According to RS-DDH+SOC, TeSe3O12 [P2, no. 3] (applied [001]–[010] shear of +1.5%) has a calculated VBM–CBM gap of 3.4 eV.
At the optB88-vdW level, MoZr3Nb2N6 [P-6m2, no. 187] shows a calculated VBM–CBM gap of 0.0 eV.
According to GW (G0W0@HSE06), YIn3GaN5 [R3m, no. 160] (same cell size and shape as ScIn3GaN5) has a calculated VBM–CBM gap of 1.4 eV.
At the DD-RSH-CAM level, Zr2N2Se [C2/m, no. 12] shows a calculated VBM–CBM gap of 1.2 eV.
At the TASK level, Mg2Zn3O5 [Imm2, no. 44] shows a calculated VBM–CBM gap of 2.9 eV. When Zn0.6Mg0.4O (alloy, wurtzite, P63mc) is measured, the optical gap is 4.35 eV (film, 298 K, direct-gap plot, excitonic edge, barrier layer, optical transmittance).
At the MS-PBEl level, Ba5Sb4 [Cmce, no. 64] shows a calculated VBM–CBM gap of 0.5 eV.
According to HSEsol, SrCaFe4Ge4 [Cmmm, no. 65] has a calculated VBM–CBM gap of 0.0 eV.
At the HSE06 level, NaAuZn2Sn [I4mm, no. 107] shows a calculated VBM–CBM gap of 0.0 eV.
According to r2SCAN+rVV10, CoAlO3 [R-3, no. 148] (same cell size and shape as TiAlO3) has a calculated VBM–CBM gap of 1.9 eV.
According to HSE06, Au3NbSe2Te2 [Cmm2, no. 35] (same cell size and shape as Ag3NbSe2Te2) has a calculated VBM–CBM gap of 1.2 eV.
According to HISS, Na2MgSnSe4 [I-4] has a calculated VBM–CBM gap of 3.1 eV.
At the LDA level, BiAlO2S [P4mm, no. 99] shows a calculated VBM–CBM gap of 2.1 eV.
According to DD-PBE0, Cd2Mg3ZnTe6 [P1, no. 1] has a calculated VBM–CBM gap of 2.5 eV.
At the HSE06 level, TaInF6 [Fm-3m] shows a calculated VBM–CBM gap of 5.2 eV.
At the HSE06 level, Be2Hg4TeSe5 [Cm, no. 8] (-1.5% (001) biaxial strain) shows a calculated VBM–CBM gap of 1.0 eV.
According to AM05, tristrontium dibismuthide (Sr3Bi2) [P-3m1, no. 164] has a calculated VBM–CBM gap of 0.2 eV.
According to PBEsol, Al4SbP3 [P21] has a calculated VBM–CBM gap of 0.5 eV.
According to SCAN0, Mg2SnSiP4 [I-4] has a calculated VBM–CBM gap of 3.1 eV.
At the OFR2 level, tantalum mononitride (TaN) [Cmcm, no. 63] shows a calculated VBM–CBM gap of 0.0 eV. Experimentally, TaN (ε, hexagonal, P-62m) has a band gap of 0 eV (a metal, no gap).
According to PBEsol, Sc2InAlN4 [P4mm, no. 99] (remark: doubtful: the gap is so narrow that the bands may be crossed or inverted) has a calculated VBM–CBM gap of 0.1 eV.
According to SCAN+rVV10, BeCdO2 [I-42d, no. 122] (+1% uniaxial deformation along [100]) has a calculated VBM–CBM gap of 1.9 eV.
At the LDA (VWN) level, ScPdCu [Cmcm, no. 63] shows a calculated VBM–CBM gap of 0.0 eV.
At the GLLB-SC level, tetragonal SiS2 [I-42d] shows a calculated VBM–CBM gap of 5.3 eV.
At the evGW0@r2SCAN level, AgZnAlS3 [Cm, no. 8] shows a calculated VBM–CBM gap of 2.8 eV.
At the HSE12 level, V2Ga3 [C2/m, no. 12] (same cell size and shape as V2Al3) shows a calculated VBM–CBM gap of 0.0 eV.
According to GW (G0W0@PBE), MgHgS2 [P-4m2, no. 115] has a calculated VBM–CBM gap of 2.0 eV.
At the OFR2 level, Sr2AlIn3 [Cm, no. 8] shows a calculated VBM–CBM gap of 0.0 eV.
At the r²SCAN level, Ni3Ga [I4/mmm, no. 139] shows a calculated VBM–CBM gap of 0.0 eV. When Ni3Ga (Cu3Au type, Pm-3m) is measured, the band gap is 0 eV (a metal, no gap).
According to PBEsol, ScTiNO2 [I212121] has a calculated VBM–CBM gap of 1.3 eV.
According to DD-RSH-CAM, InPO4 [Cmcm] (on the lattice of BiPO4) has a calculated VBM–CBM gap of 4.3 eV. In the lab, unstrained InPO4 (orthorhombic, Cmcm) shows a band gap of 4.5 eV.
At the HSE06 level, beta-magnesium arsenide [P-3m1, no. 164] shows a calculated VBM–CBM gap of 1.5 eV. Experimentally, Mg3As2 (cubic, Ia-3) has a band gap of 2.6 eV.
According to LDA, CsVTeSe2 [P-1, no. 2] has a calculated VBM–CBM gap of 0.0 eV.